Calculated properties

Compound; Symmetry; Functional; Lattice constant a [Å]; Lattice constant b [Å]; Lattice constant c [Å]; Cell angle β [degrees]
Eu2O6S; No. 15; r2SCAN+D4; 13.808; 4.169; 8.083; 107.40